Relaxed structures from a DFT study of a Si vacancy near the interface of SiO2 on the polar faces of 4H-SiC (model 3)

They can include metastable forms and reference structures, such as a clean host or a free molecule. Learned potentials proposed many of the starting structures, and made any amorphous part.

A periodic cell (C91H8O62Si118, charge -1, net moment 1 μB), relaxed in r2SCAN:
279
Lattice="11.0972 0 0 -0.4268 11.089 0 -0.2774 0.1456 26.3739" pbc="T T T"
C 4.12 4.499 0.598
C 3.276 7.486 0.583
C 0.041 0.05 0.733
C 8.034 0.789 0.657
C 5.029 1.522 0.686
C 1.961 2.182 0.738
C 10.131 3.009 0.711
C 7.128 3.759 0.671
C 1.157 5.219 0.731
C 6.315 6.707 0.747
C 5.512 9.646 0.665
C 9.301 5.964 0.773
C 0.337 8.169 0.776
C 8.514 8.983 0.804
C 2.417 10.407 0.828
Si 3.717 2.75 1.226
Si 9.775 1.261 1.263
Si 6.736 2.022 1.303
Si 0.728 3.495 1.323
Si 8.849 4.239 1.305
Si 5.848 4.981 1.299
Si 2.865 5.74 1.262
Si 8.034 7.201 1.328
Si 5.017 7.94 1.293
Si 4.19 10.882 1.274
Si -0.102 6.453 1.356
Si 2.03 8.656 1.368
Si 10.234 9.442 1.395
Si 7.178 10.183 1.357
Si 1.628 0.541 1.608
C 9.734 1.267 3.183
C 6.728 2.013 3.186
C 3.725 2.755 3.151
C 0.751 3.492 3.212
C 8.858 4.23 3.196
C 5.86 4.975 3.183
C 2.886 5.726 3.168
C -0.092 6.453 3.236
C 8.023 7.21 3.211
C 5.013 7.935 3.186
C 7.169 10.155 3.224
C 4.171 10.881 3.187
C 2.042 8.66 3.252
C 10.184 9.417 3.268
C 1.619 0.536 3.395
Si 6.305 0.287 3.84
Si 8.443 2.501 3.822
Si 5.439 3.249 3.812
Si 2.463 3.996 3.82
Si 10.57 4.729 3.849
Si 7.58 5.469 3.824
Si 4.586 6.209 3.826
Si 6.73 8.422 3.838
Si 3.348 1.042 3.88
Si 0.317 1.786 3.895
Si 1.613 6.938 3.869
Si 9.732 7.687 3.871
Si 3.746 9.161 3.856
Si 0.772 9.881 3.941
Si 8.885 10.64 3.859
C 6.306 0.277 5.727
C 8.443 2.498 5.713
C 5.445 3.245 5.708
C 2.47 3.993 5.718
C 10.58 4.73 5.737
C 7.583 5.465 5.713
C 4.591 6.206 5.718
C 6.731 8.409 5.727
C 3.745 9.16 5.747
C 8.876 10.625 5.743
C 3.336 1.037 5.763
C 0.328 1.778 5.77
C 1.617 6.943 5.758
C 9.729 7.681 5.759
C 0.768 9.895 5.812
Si 6.729 2.007 6.336
Si 8.869 4.233 6.34
Si 5.873 4.974 6.343
Si 1.619 0.55 6.41
Si 9.718 1.261 6.359
Si 3.744 2.767 6.373
Si 0.768 3.506 6.375
Si 2.893 5.712 6.38
Si -0.087 6.451 6.392
Si 8.019 7.183 6.367
Si 5.024 7.922 6.369
Si 2.045 8.662 6.416
Si 10.153 9.398 6.413
Si 7.163 10.127 6.361
Si 4.176 10.88 6.381
C 9.72 1.24 8.217
C 6.726 1.997 8.207
C 8.878 4.231 8.209
C 5.876 4.973 8.22
C 8.034 7.178 8.249
C 5.026 7.916 8.248
C 7.165 10.109 8.24
C 1.614 0.556 8.303
C 3.734 2.767 8.253
C 0.769 3.507 8.253
C 2.891 5.716 8.266
C -0.077 6.457 8.279
C 2.039 8.669 8.299
C 10.16 9.394 8.3
C 4.166 10.874 8.255
Si 8.01 0.751 8.835
Si 10.149 2.965 8.813
Si 7.164 3.731 8.814
Si 5.005 1.521 8.861
Si 2.034 2.293 8.947
Si 4.169 4.487 8.898
Si 1.19 5.225 8.932
Si 9.322 5.951 8.894
Si 6.326 6.696 8.872
Si 3.32 7.437 8.927
Si 8.458 8.89 8.924
Si 5.45 9.639 8.884
Si 2.46 10.397 8.931
Si 10.574 11.124 8.924
Si 0.343 8.169 8.971
C 10.133 2.914 10.638
C 7.993 0.718 10.695
C 4.987 1.523 10.725
C 7.17 3.717 10.67
C 6.353 6.698 10.746
C 4.179 4.501 10.777
C 1.192 5.222 10.83
C 9.355 5.925 10.791
C 3.317 7.444 10.807
C 8.479 8.869 10.835
C 5.445 9.633 10.765
C 2.447 10.419 10.826
C -0.527 11.12 10.826
C 2.015 2.33 10.884
C 0.355 8.17 10.902
Si 8.902 4.154 11.248
Si 6.72 1.981 11.251
Si 5.915 4.965 11.312
Si 9.653 1.227 11.375
Si 0.618 3.541 11.429
Si 5.041 7.898 11.398
Si 7.16 10.091 11.386
Si 4.173 10.89 11.397
Si 1.597 0.59 11.46
Si 3.777 2.809 11.484
Si 2.901 5.707 11.516
Si 8.07 7.115 11.452
Si 2.074 8.698 11.517
Si 10.176 9.406 11.527
Si -0.039 6.425 11.554
C 6.746 1.928 13.05
C 9.194 3.96 13.041
C 6.036 4.964 13.124
C -0.241 3.598 13.175
C 1.567 0.713 13.346
C 9.551 1.133 13.284
C 2.972 5.809 13.337
C 5.092 7.862 13.266
C 7.144 10.032 13.261
C 4.191 10.89 13.281
C 4.017 2.714 13.352
C 8.151 7.046 13.386
C 0.1 6.486 13.505
C 2.122 8.802 13.466
C 10.201 9.431 13.483
Si 6.334 0.29 13.757
Si 0.038 1.817 13.828
Si 8.321 2.506 13.801
Si 4.691 6.091 13.831
Si 3.368 1.106 13.919
Si 5.749 3.287 13.86
Si 7.804 5.151 13.862
Si 6.796 8.27 13.851
Si 1.809 7.037 14.04
Si 3.907 9.166 13.96
Si 8.775 10.558 13.982
Si 9.829 7.652 14.071
Si 0.819 10.072 14.086
Si 0.103 4.833 14.443
C 7.306 3.627 15.052
O 6.468 0.522 15.375
O -0.196 1.852 15.447
O 3.423 0.966 15.548
O 1.182 4.046 15.53
O 4.878 5.919 15.462
H 9.751 7.734 15.547
O 6.743 8.191 15.483
O 10.002 5.121 15.602
O 4.27 9.148 15.598
O 8.471 10.616 15.625
O 1.798 7.192 15.717
O 0.971 10.399 15.733
H 7.35 3.637 16.137
Si 7.127 11.059 16.434
Si 0.606 2.802 16.47
Si 5.577 8.703 16.485
Si 2.315 0.398 16.567
Si 4.692 6.02 17.043
O 1.608 1.755 17.185
Si 10.336 5.036 17.191
Si 1.847 6.72 17.259
O 6.327 9.91 17.279
O 7.918 1.167 17.444
O 10.672 3.477 17.541
O 3.164 5.824 17.508
O 5.188 7.507 17.505
O 0.55 5.859 17.609
O 5.523 4.848 17.771
O 2.599 10.783 17.828
O 9.199 5.735 18.107
O 1.841 7.852 18.44
Si 7.624 1.663 18.925
O 7.091 3.188 18.981
Si 5.784 4.124 19.178
Si 2.569 10.643 19.427
Si 9.594 6.45 19.521
O 10.501 7.799 19.453
O 6.523 0.724 19.679
O 9.018 1.56 19.747
O 4.525 3.218 19.655
Si 0.934 8.279 19.723
O 3.846 9.719 19.858
O 1.187 9.884 19.861
O 3.056 1.022 20.127
O 8.193 6.888 20.173
O 6.08 5.254 20.296
O 10.398 5.309 20.37
O 5.804 7.896 20.519
Si 3.88 2.252 20.79
Si 6.747 6.623 20.823
Si 4.744 9.015 21.009
O 1.331 7.658 21.184
Si 6.295 0.654 21.293
Si 9.089 1.69 21.347
O 5.057 1.605 21.7
O 9.488 3.191 21.734
O 5.581 10.212 21.735
O 2.95 3.132 21.77
Si 10.35 4.547 21.791
O 10.148 0.661 21.993
O 7.636 1.27 21.963
O 3.753 8.262 22.03
O 2.837 5.773 22.093
Si 2.459 7.341 22.299
O 0.704 4.25 22.413
O 7.016 6.412 22.415
Si 2.304 4.337 22.619
O 9.562 5.525 22.782
O 8.739 9.649 23.242
Si 8.195 6.012 23.438
Si 9.507 11.065 23.433
O 2.017 7.618 23.871
O -0.122 11.018 24.105
O 2.676 4.25 24.209
O 8.667 7.291 24.288
Si 8.062 8.754 24.41
O 9.036 0.841 24.451
O 7.707 4.952 24.524
O 6.455 8.632 24.511
O 7.159 2.444 24.649
O 5.247 4.099 24.607
O 3.966 9.121 24.683
O 5.963 11.116 24.656
O 4.095 6.419 24.755
Si 3.909 4.837 25.11
Si 3.176 7.741 25.055
Si 7.599 1.002 25.181
Si 6.732 3.874 25.2
Si 5.39 9.686 25.187
Si 0.827 0.387 25.555
O 1.37 1.962 25.688
O 8.55 9.444 25.778
O 1.75 10.541 25.775
H 4.758 1.649 25.961
H 9.889 3.176 25.987
H 0.829 5.36 26.005
H 6.054 6.85 26.026
H 9.064 6.125 26.059
H 0.063 8.327 26.053

A periodic cell (C91H8O62Si118, charge -2, net moment 2 μB), relaxed in r2SCAN:
279
Lattice="11.0972 0 0 -0.4268 11.089 0 -0.2774 0.1456 26.3739" pbc="T T T"
C 4.125 4.497 0.586
C 3.276 7.486 0.568
C 0.042 0.054 0.733
C 8.036 0.79 0.657
C 5.034 1.527 0.683
C 1.962 2.185 0.736
C 10.134 3.014 0.712
C 7.138 3.765 0.663
C 1.158 5.222 0.727
C 6.317 6.71 0.741
C 5.513 9.647 0.659
C 9.302 5.969 0.774
C 0.337 8.175 0.774
C 8.515 8.983 0.803
C 2.42 10.412 0.825
Si 3.72 2.754 1.223
Si 9.776 1.266 1.264
Si 6.742 2.029 1.3
Si 0.73 3.5 1.324
Si 8.853 4.245 1.309
Si 5.853 4.983 1.291
Si 2.87 5.741 1.251
Si 8.034 7.205 1.33
Si 5.015 7.942 1.285
Si 4.194 10.886 1.271
Si -0.1 6.458 1.355
Si 2.034 8.659 1.36
Si 10.233 9.447 1.395
Si 7.179 10.185 1.356
Si 1.63 0.546 1.607
C 3.729 2.763 3.148
C 9.737 1.278 3.184
C 6.734 2.023 3.184
C 0.753 3.5 3.212
C 8.862 4.239 3.198
C 5.865 4.982 3.177
C 2.891 5.733 3.16
C -0.091 6.462 3.234
C 8.023 7.218 3.212
C 5.015 7.943 3.179
C 2.046 8.668 3.243
C 7.172 10.165 3.223
C 4.176 10.89 3.182
C 10.183 9.428 3.267
C 1.621 0.546 3.393
Si 6.308 0.3 3.841
Si 8.447 2.512 3.829
Si 5.443 3.258 3.812
Si 2.465 4.003 3.82
Si 7.583 5.477 3.828
Si 4.59 6.218 3.822
Si 6.731 8.434 3.838
Si 3.351 1.05 3.878
Si 0.319 1.795 3.9
Si 10.573 4.739 3.853
Si 1.617 6.946 3.863
Si 9.733 7.698 3.872
Si 3.749 9.171 3.852
Si 0.774 9.889 3.937
Si 8.886 10.655 3.866
C 6.309 0.297 5.728
C 8.447 2.514 5.72
C 5.452 3.259 5.705
C 2.472 4.003 5.717
C 10.583 4.742 5.74
C 7.588 5.479 5.717
C 4.597 6.22 5.712
C 1.621 6.955 5.748
C 6.732 8.431 5.724
C 3.748 9.176 5.739
C 3.338 1.048 5.758
C 0.331 1.79 5.772
C 9.73 7.698 5.755
C 0.769 9.906 5.803
C 8.878 10.65 5.751
Si 6.734 2.025 6.348
Si 5.877 4.987 6.346
Si 1.621 0.557 6.41
Si 9.724 1.288 6.384
Si 3.751 2.776 6.37
Si 0.769 3.516 6.387
Si 8.875 4.246 6.355
Si 2.897 5.724 6.375
Si -0.085 6.468 6.389
Si 8.018 7.203 6.366
Si 5.026 7.94 6.367
Si 2.049 8.675 6.408
Si 10.153 9.418 6.414
Si 7.165 10.151 6.37
Si 4.18 10.896 6.383
C 9.73 1.283 8.248
C 6.735 2.022 8.219
C 3.746 2.775 8.241
C 8.884 4.252 8.225
C 5.877 4.989 8.22
C 8.026 7.207 8.239
C 5.026 7.941 8.241
C 7.167 10.144 8.248
C 1.618 0.56 8.294
C 0.775 3.516 8.264
C 2.895 5.73 8.251
C -0.079 6.479 8.267
C 2.043 8.684 8.283
C 10.157 9.424 8.296
C 4.171 10.893 8.254
Si 7.17 3.757 8.838
Si -0.094 0.063 8.941
Si 8.023 0.786 8.866
Si 5.017 1.537 8.876
Si 2.054 2.29 8.938
Si 10.161 3.008 8.882
Si 4.167 4.494 8.892
Si 1.193 5.241 8.921
Si 9.312 5.982 8.885
Si 6.319 6.717 8.868
Si 3.32 7.452 8.916
Si 8.454 8.92 8.924
Si 5.453 9.664 8.892
Si 2.467 10.406 8.932
Si 0.343 8.198 8.953
C 8.021 0.774 10.727
C 5.011 1.536 10.741
C 10.164 2.998 10.745
C 7.178 3.759 10.693
C 6.329 6.722 10.736
C -0.1 0.071 10.84
C 2.062 2.297 10.836
C 4.163 4.498 10.762
C 1.188 5.247 10.8
C 9.327 5.987 10.759
C 3.315 7.455 10.787
C 8.464 8.911 10.827
C 5.45 9.663 10.77
C 2.459 10.412 10.822
C 0.347 8.21 10.863
Si 6.735 2.024 11.287
Si 8.9 4.249 11.325
Si 5.884 4.99 11.31
Si 9.685 1.304 11.443
Si 8.033 7.162 11.441
Si 5.026 7.926 11.394
Si 7.163 10.147 11.393
Si 4.172 10.906 11.42
Si 1.617 0.575 11.47
Si 3.781 2.797 11.497
Si 0.766 3.53 11.456
Si 2.888 5.718 11.482
Si -0.072 6.472 11.476
Si 2.066 8.688 11.511
Si 10.161 9.443 11.521
C 6.754 1.996 13.092
C 8.919 4.269 13.14
C 5.88 4.999 13.118
C 1.607 0.597 13.344
C 0.567 3.491 13.28
C 2.909 5.809 13.296
C 5.049 7.894 13.258
C 7.147 10.121 13.261
C 4.178 10.893 13.311
C 9.628 1.301 13.352
C 3.969 2.683 13.373
C -0.063 6.49 13.377
C 8.039 7.122 13.358
C 2.078 8.709 13.452
C 10.159 9.467 13.467
Si 6.32 0.343 13.774
Si 4.602 6.125 13.833
Si 6.747 8.361 13.836
Si 0.258 1.808 13.922
Si 8.313 2.662 13.861
Si 5.672 3.313 13.88
Si 10.543 4.774 13.942
Si 7.548 5.274 13.883
Si 3.329 1.075 13.978
Si 1.671 6.92 14.028
Si 9.731 7.689 14.011
Si 3.854 9.152 13.968
Si 8.788 10.673 13.994
Si 0.816 9.985 14.069
C 7.179 3.732 15.107
O 6.437 0.553 15.396
O -0.006 1.732 15.509
O 4.838 5.962 15.456
H 9.707 7.674 15.492
O 6.716 8.259 15.465
O 3.29 0.902 15.606
O 10.179 4.884 15.551
O 4.224 9.12 15.605
O 8.449 10.661 15.63
O 1.69 7.027 15.691
O 0.994 10.168 15.717
O 1.728 3.64 16.206
H 7.181 3.726 16.192
Si 7.103 11.083 16.444
Si 5.55 8.721 16.49
Si 2.28 0.149 16.63
Si 0.777 2.53 16.721
Si 4.707 6.024 17.047
Si 10.475 4.76 17.14
Si 1.817 6.567 17.235
O 6.295 9.935 17.283
O 1.4 1.207 17.489
O 7.905 1.18 17.461
O 5.237 7.503 17.506
O 10.629 3.218 17.606
O 3.209 5.839 17.55
O 0.59 5.667 17.691
O 5.547 4.846 17.769
O 2.741 10.523 17.787
O 9.283 5.53 17.996
O 1.777 7.768 18.36
Si 7.618 1.658 18.945
O 7.056 3.169 19.027
Si 5.735 4.093 19.174
Si 9.621 6.267 19.403
O 10.488 7.655 19.441
Si 2.593 10.511 19.387
O 4.485 3.156 19.615
O 6.543 0.674 19.689
Si 0.917 8.176 19.667
O 9.004 1.578 19.785
O 1.188 9.783 19.814
O 3.854 9.602 19.895
O 8.184 6.677 20.025
O 3.087 0.907 20.07
O 5.976 5.207 20.328
O 10.398 5.169 20.344
O 5.891 7.864 20.52
Si 3.862 2.163 20.739
Si 6.775 6.536 20.772
Si 4.784 8.93 21.023
O 1.371 7.585 21.137
Si 6.289 0.596 21.294
Si 9.059 1.68 21.381
O 5.043 1.546 21.674
O 2.933 3.033 21.741
O 9.422 3.175 21.834
Si 10.358 4.489 21.796
O 5.582 10.155 21.753
O 10.142 0.658 22.003
O 7.618 1.214 21.993
O 3.818 8.13 22.04
O 2.825 5.687 22.087
Si 2.476 7.265 22.266
O 0.705 4.143 22.419
O 7.101 6.358 22.363
Si 2.308 4.242 22.599
O 9.655 5.543 22.785
O 8.741 9.637 23.246
Si 8.259 5.987 23.412
Si 9.507 11.055 23.436
O 2.023 7.587 23.837
O -0.122 11.008 24.109
O 2.713 4.179 24.19
O 8.667 7.274 24.286
Si 8.061 8.736 24.407
O 9.041 0.828 24.464
O 7.774 4.914 24.495
O 6.455 8.617 24.511
O 5.285 4.126 24.597
O 7.152 2.43 24.652
O 4.086 6.402 24.743
O 3.965 9.111 24.671
O 5.967 11.104 24.655
Si 3.171 7.728 25.027
Si 3.919 4.818 25.091
Si 7.6 0.992 25.18
Si 6.764 3.877 25.187
Si 5.389 9.675 25.179
Si 0.827 0.39 25.554
O 1.366 1.966 25.687
O 8.55 9.43 25.776
O 1.754 10.55 25.773
H 4.764 1.656 25.958
H 9.89 3.182 25.988
H 0.827 5.362 26.002
H 6.059 6.853 26.02
H 9.059 6.129 26.059
H 0.058 8.333 26.05

A periodic cell (C91H8O62Si118, charge +1, net moment 1 μB), relaxed in r2SCAN:
279
Lattice="11.0972 0 0 -0.4268 11.089 0 -0.2774 0.1456 26.3739" pbc="T T T"
C 4.135 4.497 0.601
C 3.289 7.481 0.587
C 0.054 0.047 0.735
C 8.045 0.783 0.66
C 5.043 1.52 0.691
C 1.975 2.179 0.741
C 10.144 3.006 0.716
C 7.141 3.755 0.674
C 1.171 5.216 0.737
C 5.521 9.641 0.668
C 9.314 5.96 0.78
C 6.328 6.704 0.751
C 0.349 8.167 0.782
C 8.524 8.979 0.811
C 2.429 10.405 0.831
Si 3.732 2.748 1.222
Si 9.787 1.256 1.258
Si 6.752 2.019 1.301
Si 0.742 3.492 1.321
Si 8.862 4.235 1.304
Si 5.863 4.978 1.296
Si 2.88 5.737 1.26
Si 8.047 7.199 1.329
Si 5.029 7.936 1.29
Si 4.204 10.879 1.272
Si -0.089 6.45 1.355
Si 2.044 8.652 1.365
Si 10.246 9.44 1.392
Si 7.188 10.179 1.357
Si 1.64 0.538 1.606
C 9.75 1.266 3.19
C 6.749 2.011 3.193
C 3.745 2.753 3.156
C 0.768 3.489 3.219
C 8.876 4.228 3.204
C 5.88 4.974 3.188
C 2.906 5.723 3.175
C -0.076 6.451 3.243
C 8.039 7.209 3.22
C 5.032 7.933 3.193
C 7.186 10.154 3.234
C 4.191 10.879 3.192
C 2.061 8.657 3.255
C 10.198 9.416 3.274
C 1.636 0.534 3.399
Si 6.324 0.289 3.84
Si 8.463 2.5 3.823
Si 5.462 3.248 3.806
Si 2.481 3.992 3.814
Si 10.587 4.727 3.845
Si 7.601 5.467 3.823
Si 4.607 6.207 3.823
Si 6.747 8.422 3.839
Si 3.367 1.038 3.87
Si 0.333 1.783 3.891
Si 1.632 6.935 3.862
Si 9.749 7.686 3.868
Si 3.766 9.159 3.851
Si 0.789 9.875 3.932
Si 8.902 10.642 3.86
C 6.331 0.284 5.741
C 8.467 2.501 5.728
C 5.476 3.247 5.712
C 2.491 3.988 5.724
C 10.601 4.728 5.747
C 7.61 5.467 5.725
C 4.617 6.205 5.729
C 6.752 8.415 5.742
C 3.359 1.032 5.761
C 0.349 1.773 5.776
C 1.639 6.938 5.761
C 9.75 7.681 5.768
C 3.769 9.16 5.754
C 0.789 9.886 5.809
C 8.897 10.632 5.759
Si 6.758 2.013 6.342
Si 3.776 2.761 6.347
Si 8.893 4.234 6.345
Si 5.904 4.974 6.338
Si 1.641 0.536 6.385
Si 9.741 1.269 6.368
Si 0.786 3.501 6.366
Si 2.916 5.708 6.364
Si -0.066 6.45 6.384
Si 8.041 7.187 6.364
Si 5.046 7.924 6.366
Si 2.069 8.656 6.401
Si 10.174 9.4 6.405
Si 7.186 10.136 6.365
Si 4.201 10.881 6.374
C 9.747 1.259 8.249
C 6.763 2.011 8.236
C 3.779 2.76 8.232
C 8.908 4.239 8.233
C 5.914 4.976 8.233
C 1.642 0.531 8.283
C 0.793 3.492 8.263
C 2.917 5.708 8.266
C -0.054 6.454 8.289
C 8.055 7.187 8.26
C 5.047 7.921 8.265
C 2.068 8.659 8.299
C 10.182 9.401 8.307
C 7.189 10.125 8.263
C 4.196 10.878 8.264
Si 10.168 2.983 8.849
Si 7.206 3.744 8.845
Si 8.042 0.766 8.861
Si 5.047 1.522 8.854
Si 2.085 2.258 8.871
Si 4.208 4.48 8.853
Si 1.214 5.213 8.907
Si 9.338 5.96 8.894
Si 6.35 6.704 8.87
Si 3.343 7.428 8.911
Si 8.478 8.902 8.921
Si 5.477 9.647 8.888
Si 2.493 10.383 8.913
Si -0.499 11.133 8.916
Si 0.366 8.174 8.951
C 8.032 0.754 10.746
C 5.043 1.526 10.746
C 10.172 2.962 10.723
C 7.232 3.75 10.73
C 4.225 4.488 10.745
C 2.105 2.259 10.771
C 1.217 5.185 10.842
C 9.365 5.963 10.799
C 6.367 6.716 10.759
C 3.337 7.419 10.83
C 8.491 8.898 10.842
C 5.469 9.648 10.787
C 2.491 10.382 10.824
C -0.5 11.142 10.833
C 0.376 8.176 10.887
Si 6.764 2.019 11.288
Si 0.769 3.426 11.317
Si 5.949 4.987 11.312
Si 1.649 0.547 11.416
Si 9.699 1.269 11.42
Si 3.81 2.789 11.368
Si 8.965 4.23 11.369
Si 2.941 5.674 11.398
Si 5.061 7.915 11.392
Si 7.184 10.125 11.399
Si 4.198 10.897 11.403
Si -0.04 6.437 11.499
Si 8.075 7.156 11.458
Si 2.085 8.668 11.509
Si 10.188 9.427 11.504
O 0.642 3.199 12.951
C 6.75 2.01 13.111
C 5.978 5.015 13.143
C 9.057 4.234 13.223
C 1.65 0.609 13.303
C 5.054 7.904 13.276
C 7.157 10.108 13.284
C 4.192 10.959 13.306
C 9.634 1.278 13.372
C 3.775 2.962 13.376
C 2.988 5.521 13.363
C 0.014 6.46 13.425
C 8.098 7.124 13.401
C 10.197 9.48 13.447
C 2.125 8.676 13.48
Si 6.347 0.344 13.802
Si 0.267 1.803 13.826
C 3.145 4.167 13.757
Si 3.351 1.134 13.94
Si 8.339 2.648 13.894
Si 5.783 3.36 13.929
Si 7.666 5.282 13.95
Si 4.762 6.163 13.879
Si 6.781 8.351 13.88
Si 9.789 7.729 14.043
Si 3.872 9.199 13.994
Si 8.802 10.647 14.009
Si 1.696 6.921 14.111
Si 0.832 10.005 14.054
Si 10.511 4.907 14.249
C 7.224 3.74 15.153
O 0.62 4.175 15.192
O 6.469 0.549 15.416
O 4.807 5.949 15.488
H 9.804 7.848 15.512
O 6.684 8.207 15.502
O 3.357 1.03 15.564
O 9.633 5.423 15.59
O 4.233 9.188 15.617
O 8.486 10.676 15.65
O 1.682 7.056 15.745
O 0.931 10.38 15.679
Si 0.294 2.721 15.984
H 7.231 3.731 16.238
Si 2.18 0.448 16.524
Si 5.531 8.73 16.523
Si 7.128 11.083 16.483
O 1.272 1.775 16.883
O 10.246 3.307 17.023
Si 10.13 4.952 17.076
Si 4.622 6.028 17.095
Si 1.705 6.529 17.292
O 6.317 9.92 17.297
O 7.925 1.184 17.482
O 0.471 5.539 17.536
O 3.092 5.734 17.485
O 5.088 7.532 17.516
O 5.475 4.877 17.808
O 2.407 10.912 17.838
O 9.11 5.604 18.137
O 1.677 7.668 18.442
Si 7.596 1.693 18.963
O 7.016 3.2 18.977
Si 5.693 4.103 19.214
Si 2.465 10.617 19.43
O 10.395 7.685 19.455
O 4.434 3.163 19.618
Si 9.503 6.324 19.55
O 6.505 0.722 19.677
Si 0.82 8.18 19.741
O 8.983 1.642 19.794
O 3.771 9.689 19.769
O 1.111 9.784 19.81
O 2.966 0.968 20.181
O 8.094 6.766 20.174
O 5.944 5.207 20.364
O 10.34 5.186 20.365
O 5.721 7.853 20.512
Si 3.808 2.22 20.798
Si 6.652 6.575 20.861
Si 4.657 8.995 20.959
O 1.22 7.601 21.21
Si 6.247 0.633 21.289
Si 9.042 1.685 21.404
O 5.016 1.598 21.681
O 5.49 10.189 21.685
O 2.898 3.122 21.769
Si 10.306 4.514 21.837
O 9.42 3.171 21.869
O 10.12 0.642 21.99
O 7.589 1.217 21.983
O 3.639 8.278 21.975
O 2.787 5.762 22.1
Si 2.385 7.323 22.307
O 6.955 6.405 22.449
O 0.662 4.235 22.46
Si 2.268 4.323 22.639
O 9.532 5.581 22.742
O 8.752 9.629 23.251
Si 8.169 6.014 23.443
Si 9.512 11.05 23.437
O 1.993 7.61 23.888
O -0.113 11.021 24.102
O 2.679 4.235 24.218
O 8.641 7.276 24.315
Si 8.06 8.748 24.421
O 9.037 0.827 24.453
O 7.737 4.921 24.52
O 6.454 8.633 24.514
O 5.26 4.106 24.608
O 7.154 2.43 24.655
O 4.089 6.415 24.749
O 3.963 9.114 24.678
O 5.958 11.112 24.658
Si 3.915 4.833 25.106
Si 3.173 7.736 25.052
Si 7.601 0.99 25.18
Si 6.742 3.865 25.198
Si 5.386 9.681 25.184
Si 0.84 0.386 25.551
O 1.384 1.96 25.694
O 8.555 9.442 25.787
O 1.761 10.538 25.779
H 4.775 1.646 25.966
H 9.901 3.174 25.991
H 0.844 5.357 26.011
H 6.068 6.85 26.029
H 9.074 6.123 26.065
H 0.074 8.323 26.057
